| formula | case | functional | remark | result |
|---|---|---|---|---|
| *Al(CH₃)₃I → *Al(CH₃)₃ + *I on Al₃Ta(110) (Al-terminated) | - | harmonic transition-state theory on rev-vdW-DF2 | this method missed its lab check on barriers; only an estimate, as no saddle converged | log10 k_f(200 °C) in s⁻¹ 11.2; log10 k_f(300 °C) in s⁻¹ 11.7; log10 k_f(400 °C) in s⁻¹ 12.0; log10 of the reverse rate constant in s⁻¹ at 300 °C, per site at unit coverages 8.3 |
| O-transfer step from adsorbed HCHO to the W(110) surface, HCHO* → CH₂* + O* | - | harmonic transition-state theory on r²SCAN+rVV10//rev-vdW-DF2 | the same calculation in rev-vdW-DF2 missed its lab check on barriers | log10 k_f(200 °C) in s⁻¹ 9.9; log10 k_f(300 °C) in s⁻¹ 10.5; log10 k_f(400 °C) in s⁻¹ 10.9; log10 of the reverse rate constant in s⁻¹ at 300 °C, per site at unit coverages -6.2; log10 of the reactive sticking coefficient at 300 °C 0.0 |
| CH₃CH₂CH_ad → CH₃CH₂C_ad + H_ad on PtSi (011) (Si-terminated, axes b < a < c) | - | harmonic transition-state theory on RPBE//rev-vdW-DF2 | - | log10 k_f(200 °C) in s⁻¹ -2.4; log10 k_f(300 °C) in s⁻¹ 0.3; log10 k_f(400 °C) in s⁻¹ 2.2 |
| the reaction CH3N(CH3)CH2C(CH3)(O)O* + O* → CH3N(CH2)CH2C(CH3)(O)O* + OH* on Cu(111) | - | harmonic transition-state theory on optB88-vdW//rev-vdW-DF2 | the same calculation in rev-vdW-DF2 missed its lab check on barriers | log10 of the forward rate constant in s⁻¹ at 200 °C, per site at unit coverages 4.6; log10 of the forward rate constant in s⁻¹ at 300 °C, per site at unit coverages 6.3; log10 of the forward rate constant in s⁻¹ at 400 °C, per site at unit coverages 7.5; log10 of the reverse rate constant in s⁻¹ at 300 °C, per site at unit coverages 5.9 |
| reaction Ta((CH3)3CN)(NH2)* → Ta((CH3)3CNH)(NH)* on N-terminated ε-TaN(10-11) | - | harmonic transition-state theory on r²SCAN+rVV10//rev-vdW-DF2 | the same calculation in rev-vdW-DF2 missed its lab check on barriers | log10 k_f(200 °C) in s⁻¹ -7.5; log10 k_f(300 °C) in s⁻¹ -4.0; log10 k_f(400 °C) in s⁻¹ -1.6; log10 k_r (s⁻¹) for the reverse reaction at 300 °C -2.3 |
| surface reaction Al(C₂H₅)₂(ads) + ScBr₃(ads) → Al(C₂H₅)₂Br(ads) + ScBr₂(ads) on Al/Sc-terminated Al₃Sc(111) | - | harmonic transition-state theory on r²SCAN+rVV10//rev-vdW-DF2 | the same calculation in rev-vdW-DF2 missed its lab check on barriers | log10 of the forward rate constant in s⁻¹ at 200 °C, per site at unit coverages -1.6; log10 of the forward rate constant in s⁻¹ at 300 °C, per site at unit coverages 0.9; log10 of the forward rate constant in s⁻¹ at 400 °C, per site at unit coverages 2.6; log10 of the reverse rate constant in s⁻¹ at 300 °C, per site at unit coverages 8.2 |
| RuSi(110) (CsCl type, Ru/Si-terminated): cyclo[C(CH₂CH₃)CH₂CH₂CH₂CH₂]* → cyclo[C(CH₂CH₃)CH₂CH₂CH₂CH]* + H* | - | harmonic transition-state theory on RPBE//rev-vdW-DF2 | - | log10 k_f(200 °C) in s⁻¹ 13.0; log10 k_f(300 °C) in s⁻¹ 13.1; log10 k_f(400 °C) in s⁻¹ 13.1; log10 of the reverse rate constant in s⁻¹ at 300 °C, per site at unit coverages 12.2 |
| H-transfer step from adsorbed BHI to the Mo(110) surface, BHI* → BI* + H* | - | harmonic transition-state theory on rev-vdW-DF2 | this method missed its lab check on barriers; the barrier may be far too high, as the path may not begin at the reactant's lowest pose; only an estimate, as no saddle converged | log10 k_f(200 °C) in s⁻¹ 9.6; log10 k_f(300 °C) in s⁻¹ 10.2; log10 k_f(400 °C) in s⁻¹ 10.6; log10 of the reverse rate constant in s⁻¹ at 300 °C, per site at unit coverages 9.4 |
| reaction Co(iPr-amd)* + H* → Co* + HiPr-amd* on Al/Co-terminated CoAl(110) | HiPr-amd: N,N'-diisopropylacetamidine, iPr-amd: N,N'-diisopropylacetamidinate | harmonic transition-state theory on r²SCAN+rVV10//rev-vdW-DF2 | the same calculation in rev-vdW-DF2 missed its lab check on barriers; the energy of spin polarization is rev-vdW-DF2's; the program warned about an electronic state; the saddle is only one stage's, and another may be higher; DFT didn't follow the whole path; the slab's lower magnetic state isn't used | log10 of the forward rate constant in s⁻¹ at 200 °C, per site at unit coverages -6.1; log10 of the forward rate constant in s⁻¹ at 300 °C, per site at unit coverages -2.7; log10 of the forward rate constant in s⁻¹ at 400 °C, per site at unit coverages -0.2; log10 of the reverse rate constant in s⁻¹ at 300 °C, per site at unit coverages 6.7 |
| the reaction Mo(OH)* → Mo* + OH* on Si-terminated tetragonal MoSi2(112) | - | harmonic transition-state theory on r²SCAN+rVV10//rev-vdW-DF2 | the same calculation in rev-vdW-DF2 missed its lab check on barriers; the saddle is mainly another motion than the bond's breaking | log10 k_f(200 °C) in s⁻¹ -1.5; log10 k_f(300 °C) in s⁻¹ 0.9; log10 k_f(400 °C) in s⁻¹ 2.6; log10 of the reverse rate constant in s⁻¹ at 300 °C, per site at unit coverages 2.8 |
| amidinate ligand loss from adsorbed Al(iPr-amd)(C₂H₅)₂ to give Al(C₂H₅)₂* and iPr-amd* on the mixed Al–Ni termination of NiAl(110) | iPr-amd: N,N'-diisopropylacetamidinate | harmonic transition-state theory on RPBE//rev-vdW-DF2 | a much lower path may exist; DFT didn't follow the whole path; the reactant is unbound in this method, so this means little | log10 k_f(200 °C) in s⁻¹ -14.2; log10 k_f(300 °C) in s⁻¹ -10.0; log10 k_f(400 °C) in s⁻¹ -7.1 |
| the reaction acac* + O* → CH3C(O)CHC(CH2)O* + OH* on Co(0001) | acac: acetylacetonate | harmonic transition-state theory on rev-vdW-DF2 | this method missed its lab check on barriers; the barrier may be too low, as DFT didn't follow the whole path | log10 of the forward rate constant in s⁻¹ at 200 °C, per site at unit coverages 3.0; log10 of the forward rate constant in s⁻¹ at 300 °C, per site at unit coverages 4.8; log10 of the forward rate constant in s⁻¹ at 400 °C, per site at unit coverages 6.1; log10 of the reverse rate constant in s⁻¹ at 300 °C, per site at unit coverages 6.0 |
| reaction tmeda* → CH3N(CH3)CH2CHN(CH3)CH3* + H* on Si-terminated NiSi2(111) | tmeda: tetramethylethylenediamine | harmonic transition-state theory on RPBE//rev-vdW-DF2 | the barrier may be too low, as DFT didn't follow the whole path; the reactant is unbound in this method, so this means little | log10 k_f(200 °C) in s⁻¹ 3.2; log10 k_f(300 °C) in s⁻¹ 5.2; log10 k_f(400 °C) in s⁻¹ 6.7 |
| H-transfer step from adsorbed CH₃C(CH₃)OH to the Rh(111) surface, CH₃C(CH₃)OH* → CH₃C(CH₃)O* + H* | - | harmonic transition-state theory on RPBE//rev-vdW-DF2 | - | log10 k_f(200 °C) in s⁻¹ 6.7; log10 k_f(300 °C) in s⁻¹ 7.8; log10 k_f(400 °C) in s⁻¹ 8.6; log10 of the reverse rate constant in s⁻¹ at 300 °C, per site at unit coverages 5.4 |
| conversion of adsorbed MoO₂(NH₂)Br to adsorbed MoO₂(HBr)(NH) on Mo/N-terminated β-Mo₂N(001) | - | harmonic transition-state theory on optB88-vdW//rev-vdW-DF2 | the same calculation in rev-vdW-DF2 missed its lab check on barriers; the program warned about an electronic state; only an estimate, as no saddle converged | log10 k_f(200 °C) in s⁻¹ -13.4; log10 k_f(300 °C) in s⁻¹ -8.4; log10 k_f(400 °C) in s⁻¹ -4.9; log10 k_r (s⁻¹) for the reverse reaction at 300 °C 13.1 |
| H-transfer step from adsorbed CH₃C(CH)(CH₃)NH₂ to the Ru(0001) surface, CH₃C(CH)(CH₃)NH₂* → CH₃C(C)(CH₃)NH₂* + H* | - | harmonic transition-state theory on rev-vdW-DF2 | this method missed its lab check on barriers | log10 k_f(200 °C) in s⁻¹ 11.4; log10 k_f(300 °C) in s⁻¹ 11.7; log10 k_f(400 °C) in s⁻¹ 11.9; log10 of the reverse rate constant in s⁻¹ at 300 °C, per site at unit coverages 6.2 |
| SiCl₃CH₃(ads) → CH₃(ads) + SiCl₃(ads) on IrSi(011) with Si termination, axes b < a < c | - | harmonic transition-state theory on optB88-vdW//rev-vdW-DF2 | the same calculation in rev-vdW-DF2 missed its lab check on barriers; only an estimate, as no saddle converged | log10 k_f(200 °C) in s⁻¹ -1.3; log10 k_f(300 °C) in s⁻¹ 1.0; log10 k_f(400 °C) in s⁻¹ 2.7; log10 of the reverse rate constant in s⁻¹ at 300 °C, per site at unit coverages -9.0; log10 of the reactive sticking coefficient at 300 °C -10.3 |
| the reaction CHCHC* → CCHC* + H* on Si-terminated TiSi(210) (axes b < c < a) | - | harmonic transition-state theory on r²SCAN+rVV10//rev-vdW-DF2 | the same calculation in rev-vdW-DF2 missed its lab check on barriers | log10 k_f(200 °C) in s⁻¹ 1.7; log10 k_f(300 °C) in s⁻¹ 3.7; log10 k_f(400 °C) in s⁻¹ 5.2; log10 of the reverse rate constant in s⁻¹ at 300 °C, per site at unit coverages 7.3 |
| the reaction SiI* → I* + Si* on Ni/Si-terminated NiSi(010) (axes b < a < c) | - | harmonic transition-state theory on optB88-vdW//rev-vdW-DF2 | the same calculation in rev-vdW-DF2 missed its lab check on barriers; the saddle is mainly another motion than the bond's breaking | log10 k_f(200 °C) in s⁻¹ 9.1; log10 k_f(300 °C) in s⁻¹ 9.7; log10 k_f(400 °C) in s⁻¹ 10.1; log10 of the reverse rate constant in s⁻¹ at 300 °C, per site at unit coverages 8.7 |
| the reaction Ti(NH2)I3* → Ti(NH)I3* + H* on N/Ti-terminated TiN(100) | - | harmonic transition-state theory on r²SCAN+rVV10//rev-vdW-DF2 | the same calculation in rev-vdW-DF2 missed its lab check on barriers | log10 k_f(200 °C) in s⁻¹ 0.4; log10 k_f(300 °C) in s⁻¹ 2.6; log10 k_f(400 °C) in s⁻¹ 4.1; log10 of the reverse rate constant in s⁻¹ at 300 °C, per site at unit coverages 6.0 |
| Al–F bond scission on Al-terminated Al₃Ti(110) (*Al(CH₃CH(CH₂)CH₃)F₂ → *Al(CH₃CH(CH₂)CH₃)F + *F) | - | harmonic transition-state theory on RPBE//rev-vdW-DF2 | - | log10 k_f(200 °C) in s⁻¹ 7.5; log10 k_f(300 °C) in s⁻¹ 8.5; log10 k_f(400 °C) in s⁻¹ 9.2; log10 of the reverse rate constant in s⁻¹ at 300 °C, per site at unit coverages 11.5; log10 of the reactive sticking coefficient at 300 °C -0.8 |
| Al(C₂H₅)Cl* → AlCl* + C₂H₅* on Al-terminated γ-TiAl(110) | - | harmonic transition-state theory on r²SCAN+rVV10//rev-vdW-DF2 | the same calculation in rev-vdW-DF2 missed its lab check on barriers; the slab's lower magnetic state isn't used | log10 k_f(200 °C) in s⁻¹ 8.3; log10 k_f(300 °C) in s⁻¹ 9.0; log10 k_f(400 °C) in s⁻¹ 9.4; log10 of the reverse rate constant in s⁻¹ at 300 °C, per site at unit coverages 11.9 |
| elementary step Nb(CH₃)₃Cl₂* + SiH₃* → Nb(CH₃)₃Cl* + SiH₃Cl* on Si-terminated NbSi₂(10-12) | - | harmonic transition-state theory on rev-vdW-DF2 | this method missed its lab check on barriers; the barrier may be too low, as DFT didn't follow the whole path | log10 of the forward rate constant in s⁻¹ at 200 °C, per site at unit coverages 3.6; log10 of the forward rate constant in s⁻¹ at 300 °C, per site at unit coverages 5.5; log10 of the forward rate constant in s⁻¹ at 400 °C, per site at unit coverages 6.7; log10 of the reverse rate constant in s⁻¹ at 300 °C, per site at unit coverages 3.8 |
| *PF₂ → *PF + *F on CoSi₂(111) (Si-terminated) | - | harmonic transition-state theory on optB88-vdW//rev-vdW-DF2 | the same calculation in rev-vdW-DF2 missed its lab check on barriers | log10 k_f(200 °C) in s⁻¹ 7.9; log10 k_f(300 °C) in s⁻¹ 8.9; log10 k_f(400 °C) in s⁻¹ 9.5; log10 of the reverse rate constant in s⁻¹ at 300 °C, per site at unit coverages 1.9 |
| surface decomposition of SiHF₂* to SiF₂* + H* on the Si termination of tetragonal-phase WSi₂(112) | - | harmonic transition-state theory on rev-vdW-DF2 | this method missed its lab check on barriers | log10 k_f(200 °C) in s⁻¹ 6.1; log10 k_f(300 °C) in s⁻¹ 7.1; log10 k_f(400 °C) in s⁻¹ 7.9; log10 of the reverse rate constant in s⁻¹ at 300 °C, per site at unit coverages 5.3 |
| surface decomposition of CH₃CH(CH₂)CH₃* to CH₃C(CH₂)CH₃* + H* on the Al termination of θ-CuAl₂(001) | - | harmonic transition-state theory on RPBE//rev-vdW-DF2 | - | log10 k_f(200 °C) in s⁻¹ 3.3; log10 k_f(300 °C) in s⁻¹ 5.0; log10 k_f(400 °C) in s⁻¹ 6.2; log10 of the reverse rate constant in s⁻¹ at 300 °C, per site at unit coverages 9.0 |
| reaction SiH* → H* + Si* on Sc/Si-terminated ScSi(010) (axes c < a < b) | - | harmonic transition-state theory on RPBE//rev-vdW-DF2 | the program warned about an electronic state | log10 k_f(200 °C) in s⁻¹ 8.9; log10 k_f(300 °C) in s⁻¹ 9.6; log10 k_f(400 °C) in s⁻¹ 10.2; log10 of the reverse rate constant in s⁻¹ at 300 °C, per site at unit coverages 7.4 |
| CH₄* → CH₃* + H* on the Si/Ti-terminated C54-TiSi₂(131) surface (lattice parameters a < b < c) | - | harmonic transition-state theory on RPBE//rev-vdW-DF2 | - | log10 k_f(200 °C) in s⁻¹ 2.8; log10 k_f(300 °C) in s⁻¹ 4.4; log10 k_f(400 °C) in s⁻¹ 5.6; log10 of the reverse rate constant in s⁻¹ at 300 °C, per site at unit coverages 9.3; log10 of the reactive sticking coefficient at 300 °C -9.7 |
| CH₃CH₂CH₃* dissociation to CH₃CH₂CH₂* + H* on Ni-terminated δ-Ni₂Si(100) (cell axes ordered b < a < c) | - | harmonic transition-state theory on optB88-vdW//rev-vdW-DF2 | the same calculation in rev-vdW-DF2 missed its lab check on barriers | log10 k_f(200 °C) in s⁻¹ 4.1; log10 k_f(300 °C) in s⁻¹ 5.6; log10 k_f(400 °C) in s⁻¹ 6.7; log10 of the reverse rate constant in s⁻¹ at 300 °C, per site at unit coverages 9.4; log10 of the reactive sticking coefficient at 300 °C -5.4 |
| elementary step *BO → *B + *O on Ir(211) | - | harmonic transition-state theory on RPBE//rev-vdW-DF2 | the barrier may be too low, as DFT didn't follow the whole path | log10 k_f(200 °C) in s⁻¹ -3.6; log10 k_f(300 °C) in s⁻¹ -0.8; log10 k_f(400 °C) in s⁻¹ 1.2; log10 of the reverse rate constant in s⁻¹ at 300 °C, per site at unit coverages 0.5 |